Calculated properties

Compound, Symmetry, Theory, Result
monoclinic Ca2Ni3Si2, C2/m, r2SCAN meta-GGA, unscreened Drude plasma energy 3.65 eV; minimum unscreened plasma energy over polarizations 1.46 eV; position of the lowest plasmon resonance 15.09 eV; plasmonic FOM (−Re ε/Im ε) at 633 nm 0.05; percentage of solar radiation absorbed by an opaque slab 46 %; daylight transmission at 10 nm thickness 34 %
tetragonal Ta4W3Cr, P4/mmm, r2SCAN meta-GGA, unscreened Drude plasma energy 6.72 eV; minimum unscreened plasma energy over polarizations 5.79 eV; position of the lowest plasmon resonance 23.81 eV; plasmonic FOM (−Re ε/Im ε) at 633 nm 0.05; percentage of solar radiation absorbed by an opaque slab 37 %; daylight transmission at 10 nm thickness 26 %
Zr3Ru2Rh, P4/mmm, r2SCAN meta-GGA, unscreened Drude plasma energy 4.44 eV; minimum unscreened plasma energy over polarizations 4.35 eV; position of the lowest plasmon resonance 11.61 eV; percentage of solar radiation absorbed by an opaque slab 43 %; daylight transmission at 10 nm thickness 28 %; width of the hyperbolic region 0.00 eV
orthorhombic Ag2Au, Immm, r2SCAN meta-GGA, unscreened Drude plasma energy 8.32 eV; minimum unscreened plasma energy over polarizations 7.99 eV; plasmonic FOM (−Re ε/Im ε) at 633 nm 6.5; percentage of solar radiation absorbed by an opaque slab 14 %; daylight transmission at 10 nm thickness 60 %; width of the hyperbolic region 0.00 eV
orthorhombic CaNi5In7, Imm2, r2SCAN meta-GGA, unscreened Drude plasma energy 3.31 eV; minimum unscreened plasma energy over polarizations 2.96 eV; position of the lowest plasmon resonance 12.65 eV; percentage of solar radiation absorbed by an opaque slab 40 %; daylight transmission at 10 nm thickness 26 %; width of the hyperbolic region 0.00 eV
Ba2LaReO6, Fm-3m, r2SCAN meta-GGA, unscreened Drude plasma energy 1.84 eV; position of the lowest plasmon resonance 0.89 eV; width of the transparent region above the plasmon frequency 2.49 eV; percentage of solar radiation absorbed by an opaque slab 83 %; daylight transmission at 10 nm thickness 95 %; mean imaginary part of the interband dielectric function from 800 to 2500 nm 0.07
orthorhombic MgNi6Zn6, Immm, r2SCAN meta-GGA, unscreened Drude plasma energy 4.77 eV; minimum unscreened plasma energy over polarizations 3.82 eV; position of the lowest plasmon resonance 12.56 eV; plasmonic FOM (−Re ε/Im ε) at 633 nm 0.79; percentage of solar radiation absorbed by an opaque slab 35 %; daylight transmission at 10 nm thickness 34 %
rock-salt TmP, -, r2SCAN meta-GGA, unscreened Drude plasma energy 2.05 eV; position of the lowest plasmon resonance 17.15 eV; percentage of solar radiation absorbed by an opaque slab 63 %; daylight transmission at 10 nm thickness 41 %; mean imaginary part of the interband dielectric function from 800 to 2500 nm 5.9
Nb2VMo8, P1, r2SCAN meta-GGA, unscreened Drude plasma energy 6.84 eV; minimum unscreened plasma energy over polarizations 6.35 eV; position of the lowest plasmon resonance 11.12 eV; plasmonic FOM (−Re ε/Im ε) at 633 nm 0.09; percentage of solar radiation absorbed by an opaque slab 33 %; daylight transmission at 10 nm thickness 14 %
tetragonal YPt2Ag, P4/mmm, r2SCAN meta-GGA, unscreened Drude plasma energy 3.77 eV; minimum unscreened plasma energy over polarizations 3.60 eV; position of the lowest plasmon resonance 12.78 eV; plasmonic FOM (−Re ε/Im ε) at 633 nm 0.09; percentage of solar radiation absorbed by an opaque slab 42 %; daylight transmission at 10 nm thickness 17 %
orthorhombic CaMgCu, Cmcm, r2SCAN meta-GGA, unscreened Drude plasma energy 5.45 eV; minimum unscreened plasma energy over polarizations 4.54 eV; position of the lowest plasmon resonance 10.72 eV; plasmonic FOM (−Re ε/Im ε) at 633 nm 1.6; percentage of solar radiation absorbed by an opaque slab 23 %; daylight transmission at 10 nm thickness 41 %
D022 VNi3, I4/mmm, r2SCAN meta-GGA, unscreened Drude plasma energy 3.91 eV; position of the lowest plasmon resonance 6.53 eV; percentage of solar radiation absorbed by an opaque slab 34 %; daylight transmission at 10 nm thickness 6 %; width of the hyperbolic region 0.00 eV; mean imaginary part of the interband dielectric function from 800 to 2500 nm 38